PBE0-D3(BJ)//ωB97X-D3(BJ) gives the electron-induced loss of a singly charged hydrogen cation from gas-phase NbH5 leaving neutral NbH4 and 2 free electrons (remark: not checked against measurements) a thermochemical threshold at 0 K of 15.91 eV.
B2GP-PLYP-D3(BJ)//ωB97X-D3(BJ) gives the gas-phase dissociative electron attachment e⁻ + Ru(EtCp)Me(CO)2 → Ru(EtCp)(CO)2⁻ + CH3 (remark: not checked against measurements) a thermochemical threshold at 0 K of 0.31 eV.
B2GP-PLYP-D3(BJ)//ωB97X-D3(BJ) predicts that Cl⁻ formation from gaseous IrFCl3 by electron-induced ion-pair dissociation, leaving IrFCl2⁺ (remark: not checked against measurements; a ground state's spin is unsure) has a thermochemical threshold at 0 K of 8.58 eV.
ωB97M-V//ωB97X-D3(BJ) predicts that the gas-phase dissociative ionization e⁻ + ZrCl2(OMe) → ZrCl2⁺ + OCH3 + 2 e⁻ (remark: not checked against measurements) has a thermochemical threshold at 0 K of 12.43 eV.
PBE0-D3(BJ)//ωB97X-D3(BJ) predicts that F⁻ formation from gaseous WF2Cl3 by electron-induced ion-pair dissociation, leaving WFCl3⁺ (remark: not checked against measurements) has a thermochemical threshold at 0 K of 9.45 eV.
ωB97M-V//ωB97X-D3(BJ) predicts that the gas-phase dissociative electron attachment e⁻ + PdS → Pd⁻ + S (remark: not checked against measurements) has a thermochemical threshold at 0 K of 2.11 eV.
r2SCAN-D4//ωB97X-D3(BJ) gives the gas-phase ion-pair formation e⁻ + MoEtCl4 → MoEtCl3⁺ (rearranged) + Cl⁻ + e⁻ (remark: not checked against measurements) a thermochemical threshold at 0 K of 6.73 eV.
CCSD(T)//ωB97X-D3(BJ) predicts that the electron-induced loss of a singly charged oxygen cation from gas-phase NbO(OH)3 leaving neutral Nb(OH)3 and 2 free electrons (remark: not checked against measurements; a ground state's spin is unsure) has a thermochemical threshold at 0 K of 21.41 eV.
PBE0-D3(BJ)//ωB97X-D3(BJ) gives the gas-phase dissociative electron attachment e⁻ + NiPr → iPr⁻ + N (parent molecule: isopropylnitrene) (remark: not checked against measurements) a thermochemical threshold at 0 K of 3.58 eV.
B2GP-PLYP-D3(BJ)//ωB97X-D3(BJ) gives the gas-phase electron-impact dissociative ionization e + Ga(NCO)2 → Ga(NCO)⁺ + NCO + 2e (remark: not checked against measurements) a thermochemical threshold at 0 K of 11.96 eV.
CCSD(T)//ωB97X-D3(BJ) predicts that the electron-induced loss of a singly charged hydrogen cation from gas-phase S(O)H leaving neutral SO and 2 free electrons (remark: not checked against measurements) has a thermochemical threshold at 0 K of 16.05 eV.
ωB97M-V//ωB97X-D3(BJ) predicts that the electron-induced loss of a singly charged bromine cation from gas-phase TaOBr2 leaving neutral TaOBr and 2 free electrons (remark: not checked against measurements; a ground state's spin is unsure) has a thermochemical threshold at 0 K of 16.24 eV.
ωB97M-V//ωB97X-D3(BJ) gives the gas-phase dissociative ionization e⁻ + Rh(hfac)(CO)2 → Rh(CO)2 + hfac⁺ (rearranged) + 2 e⁻ (hfac: hexafluoroacetylacetonato) (remark: not checked against measurements) a thermochemical threshold at 0 K of 14.37 eV.
CCSD(T)//ωB97X-D3(BJ) predicts that the gas-phase dissociative ionization e⁻ + Me2S → CH3SCH2 + H⁺ + 2 e⁻ (parent molecule: dimethyl sulfide) (remark: not checked against measurements) has a thermochemical threshold at 0 K of 17.57 eV.
B2GP-PLYP-D3(BJ)//ωB97X-D3(BJ) predicts that the gas-phase dissociative electron attachment e⁻ + WCp2H2 → WCp2H + H⁻ (remark: not checked against measurements) has a thermochemical threshold at 0 K of 2.62 eV.
CCSD(T)//ωB97X-D3(BJ) gives dissociative electron attachment to gas-phase HCOCl yielding O⁻ and CHCl (remark: not checked against measurements; a ground state's spin is unsure; spin-contaminated) a thermochemical threshold at 0 K of 6.31 eV.
CCSD(T)//ωB97X-D3(BJ) gives Br⁻ formation from gaseous SiOBr by electron-induced ion-pair dissociation, leaving SiO⁺ (remark: not checked against measurements) a thermochemical threshold at 0 K of 9.40 eV.
PBE0-D3(BJ)//ωB97X-D3(BJ) gives gas-phase negative ion formation via e⁻ + HOCO → CO2⁻ + H (parent molecule: hydroxyformyl radical) (remark: not checked against measurements) a thermochemical threshold at 0 K of 0.45 eV.
ωB97M-V//ωB97X-D3(BJ) predicts that the gas-phase dissociative electron attachment e⁻ + Zr(vinyl)Cl3 → ZrCl3 + C2H3⁻ (remark: not checked against measurements) has a thermochemical threshold at 0 K of 2.69 eV.
CCSD(T)//ωB97X-D3(BJ) gives dissociative electron attachment to gas-phase IrBr(CO)2 yielding Br⁻ and Ir(CO)2 (remark: not checked against measurements) a thermochemical threshold at 0 K of 0.15 eV.
r2SCAN-D4//ωB97X-D3(BJ) predicts that the gas-phase dissociative electron attachment e⁻ + WCl5(OEt) → WCl4(OEt) + Cl⁻ (remark: not checked against measurements) has a thermochemical threshold at 0 K of -0.91 eV.
ωB97M-V//ωB97X-D3(BJ) gives the process e⁻ + GaF2(NH2) → GaF2 + NH2⁻ (dissociative attachment, gas phase) (remark: not checked against measurements) a thermochemical threshold at 0 K of 3.02 eV.
B2GP-PLYP-D3(BJ)//ωB97X-D3(BJ) gives the gas-phase electron-impact dissociative ionization e + Co(CO)(NO)(PH3) → Co(CO)(NO)⁺ + PH3 + 2e (remark: not checked against measurements) a thermochemical threshold at 0 K of 8.45 eV.
ωB97M-V//ωB97X-D3(BJ) gives the gas-phase dissociative electron attachment e⁻ + TiCl2(OMe)2 → TiCl2(OMe) + OCH3⁻ (remark: not checked against measurements) a thermochemical threshold at 0 K of 2.32 eV.
PBE0-D3(BJ)//ωB97X-D3(BJ) gives the gas-phase electron–IrH2 collision process yielding the IrH⁺ fragment ion, a neutral H atom and 2 free electrons (remark: not checked against measurements) a thermochemical threshold at 0 K of 11.80 eV.
ωB97M-V//ωB97X-D3(BJ) gives gas-phase CF3⁺ formation via e⁻ + GeH3(CF3) → GeH3 + CF3⁺ + 2e⁻ (remark: not checked against measurements) a thermochemical threshold at 0 K of 12.22 eV.
PBE0-D3(BJ)//ωB97X-D3(BJ) gives the electron-induced loss of a singly charged bromine cation from gas-phase SF5Br leaving neutral SF5 and 2 free electrons (remark: not checked against measurements) a thermochemical threshold at 0 K of 13.55 eV.
ωB97M-V//ωB97X-D3(BJ) gives Cl⁻ formation from gaseous HfH2Cl2 by electron-induced ion-pair dissociation, leaving HfH2Cl⁺ (remark: not checked against measurements) a thermochemical threshold at 0 K of 9.35 eV.
r2SCAN-D4//ωB97X-D3(BJ) predicts that the gas-phase electron–SiCl(OH)3 collision process yielding the Si(OH)3⁺ fragment ion, a neutral Cl atom and 2 free electrons (remark: not checked against measurements) has a thermochemical threshold at 0 K of 11.81 eV.
ωB97M-V//ωB97X-D3(BJ) predicts that fragmentation of a free Al(AsH3) molecule into AsH3⁺ + Al⁻ by inelastic electron scattering (remark: not checked against measurements) has a thermochemical threshold at 0 K of 9.55 eV.
ωB97M-V//ωB97X-D3(BJ) predicts that the gas-phase electron–SnOCl collision process yielding the SnO⁺ fragment ion, a neutral Cl atom and 2 free electrons (remark: not checked against measurements) has a thermochemical threshold at 0 K of 11.45 eV.
PBE0-D3(BJ)//ωB97X-D3(BJ) predicts that the gas-phase dissociative electron attachment e⁻ + HfCl2(OMe) → HfCl2⁻ + OCH3 (remark: not checked against measurements) has a thermochemical threshold at 0 K of 3.90 eV.